{"compound": "TiB2", "space_group": "No. 191", "system": "ruthenium impurity atoms dissolved, rich limits set by the pure elements or spontaneous vacancies, ignoring other compounds", "method": "RPBE on r²SCAN geometries", "remark": "the same calculation in r2SCAN missed its lab check; may not be converged with the cell's size; this route is in doubt", "Q (V_Ti mechanism, equilibrium, Ti-rich, from the most stable site) [eV]": 9.67, "B-rich equilibrium activation enthalpy of diffusion via V_Ti, with its most stable site as the zero of energy [eV]": 6.57}
{"compound": "Ti5Si3", "space_group": "No. 193", "system": "lithium impurity atoms dissolved, rich limits set by the pure elements or spontaneous vacancies, ignoring other compounds", "method": "r²SCAN", "remark": "this method missed its lab check", "Q (V_Ti mechanism, equilibrium, Ti-rich, from the most stable site) [eV]": 5.45, "Si-rich equilibrium activation enthalpy of diffusion via V_Ti, with its most stable site as the zero of energy [eV]": 4.04}
{"compound": "TiN", "space_group": "No. 225", "system": "iron impurity atoms dissolved, rich limits set by the pure elements or spontaneous vacancies, ignoring other compounds", "method": "RPBE on r²SCAN geometries", "remark": "the same calculation in r2SCAN missed its lab check", "Q (V_Ti mechanism, equilibrium, Ti-rich, from the most stable site) [eV]": 4.50, "Ti-rich equilibrium activation enthalpy of diffusion via V_N, with its most stable site as the zero of energy [eV]": 3.34, "N-rich equilibrium activation enthalpy of diffusion via V_Ti, with its most stable site as the zero of energy [eV]": 2.74, "Q (V_N mechanism, equilibrium, N-rich, from the most stable site) [eV]": 8.63}
{"compound": "Ti2N", "space_group": "No. 136", "system": "nickel impurity atoms dissolved, rich limits set by the pure elements or spontaneous vacancies, ignoring other compounds", "method": "optB86b-vdW on r²SCAN geometries", "remark": "the same calculation in r2SCAN missed its lab check", "Q (V_Ti mechanism, equilibrium, Ti-rich, from the most stable site) [eV]": 6.28, "N-rich equilibrium activation enthalpy of diffusion via V_Ti, with its most stable site as the zero of energy [eV]": 3.51}
{"compound": "TiSi2", "space_group": "No. 70", "system": "rhodium impurity atoms dissolved, rich limits set by the pure elements or spontaneous vacancies, ignoring other compounds", "method": "r²SCAN", "remark": "this method missed its lab check; this route is in doubt", "Q (V_Ti mechanism, equilibrium, Ti-rich, from the most stable site) [eV]": 8.26, "Ti-rich equilibrium activation enthalpy of diffusion via V_Si, with its most stable site as the zero of energy [eV]": 1.83, "Si-rich equilibrium activation enthalpy of diffusion via V_Ti, with its most stable site as the zero of energy [eV]": 6.13, "Q (V_Si mechanism, equilibrium, Si-rich, from the most stable site) [eV]": 4.46}
{"compound": "TiC", "space_group": "No. 225", "system": "silver impurity atoms dissolved, rich limits set by the pure elements or spontaneous vacancies, ignoring other compounds", "method": "r²SCAN", "remark": "this method missed its lab check; this route is in doubt", "Q (V_Ti mechanism, equilibrium, Ti-rich, from the most stable site) [eV]": 10.89, "C-rich equilibrium activation enthalpy of diffusion via V_Ti, with its most stable site as the zero of energy [eV]": 8.49}